Computed values

AuInSb2 (P4/mmm) / N12 (remark: doubtful) / avg. Fermi velocity v_F 7.850 10⁵ m/s
InAl2 (I4/mmm) / HSE06 (remark: doubtful) / avg. Fermi velocity v_F 12.56 10⁵ m/s
LiAgCu (Imm2), at the lattice parameters of AuAgCu / HSE06 (remark: doubtful) / avg. Fermi velocity v_F 10.96 10⁵ m/s
BaAgC2 (P4/mmm) / r2SCAN (remark: doubtful) / avg. Fermi velocity v_F 2.314 10⁵ m/s
Pt2AgZn (P4/mmm), at a pressure of 6 GPa / r2SCAN+rVV10 (remark: doubtful) / avg. Fermi velocity v_F 10.24 10⁵ m/s
FeSi (Pm-3m), +1% biaxial strain in the (110) plane / PBEsol (remark: doubtful) / avg. Fermi velocity v_F 1.627 10⁵ m/s
TaZn2Al (P4/mmm) / LDA (remark: doubtful) / avg. Fermi velocity v_F 7.072 10⁵ m/s
L12 Pt3Ag, (001)-plane biaxial strain: +0.8% / PBEsol+SOC / avg. Fermi velocity v_F 3.528 10⁵ m/s
Nb3In (Cmmm) / MS-B86bl (remark: doubtful) / avg. Fermi velocity v_F 4.305 10⁵ m/s
ZrS (P4/nmm) / WC (remark: doubtful) / avg. Fermi velocity v_F 5.045 10⁵ m/s
Sn2SiC (P3m1), uniaxial strain ∥ [0001]: +2%, transverse dimensions constant / rSCAN (remark: doubtful) / avg. Fermi velocity v_F 3.540 10⁵ m/s
HfSi (Cmcm) / PBEsol (remark: doubtful) / avg. Fermi velocity v_F 5.282 10⁵ m/s
CuAgZnIn (F-43m) / r2SCAN (remark: doubtful) / avg. Fermi velocity v_F 15.69 10⁵ m/s
BaY (P63/mmc) / HSE06 (remark: doubtful) / avg. Fermi velocity v_F 2.356 10⁵ m/s
PtCoO2 (R-3m), +3% biaxial strain in the (10-10) plane, other dimensions held / PBEsol / avg. Fermi velocity v_F 4.609 10⁵ m/s / E_strained − E_unstrained 36.40 meV/atom / average of the two in-plane principal stresses (tension taken as positive) 17.71 GPa
ordered Mg0.5Zn0.5Ag (P4/mmm) / PBEsol (remark: doubtful) / avg. Fermi velocity v_F 12.97 10⁵ m/s
MgScSi2 (P4/mmm), at the lattice parameters of MgScGe2 / r2SCAN+D3(BJ)-ATM (remark: doubtful) / avg. Fermi velocity v_F 6.325 10⁵ m/s
Ca2PdIn (P4/mmm) / r2SCAN (remark: doubtful) / avg. Fermi velocity v_F 7.410 10⁵ m/s
NiAs-type ScTe (P63/mmc) / LDA (remark: doubtful) / avg. Fermi velocity v_F 3.175 10⁵ m/s
CrRu2Ga (Fm-3m) / r2SCAN / avg. Fermi velocity v_F 1.909 10⁵ m/s
Rh3Zn (P4/mmm) / HSE06 (remark: doubtful) / avg. Fermi velocity v_F 4.761 10⁵ m/s
HfZnIn2 (P4/mmm) / r2SCAN+rVV10 (remark: doubtful) / avg. Fermi velocity v_F 8.027 10⁵ m/s
CaGe (Cmcm), (001)-plane biaxial strain: +3% / WC (remark: doubtful) / avg. Fermi velocity v_F 3.699 10⁵ m/s
PdNiAuIn (Pmmm), -3% biaxial strain in the (001) plane / HSE03 (remark: doubtful) / avg. Fermi velocity v_F 6.312 10⁵ m/s